When splitting of Co(PF$_{3}$)$_{4}$* into Co(PF$_{3}$)$_{3}$* + PF$_{3}$* on the mixed aluminum/cobalt-terminated CoAl(110) surface is calculated with rev-vdW-DF2, the d(Co–P) at the transition state for the bond being cleaved is 3.10 Å, the magnitude of the imaginary frequency at the transition state in the rigid-slab approximation is 122 cm-1, the Q$_{ads}$^TS (Bader, net) is -1.25 e and the ΔE$_{ZPE}$‡ for the forward reaction is -0.02 eV.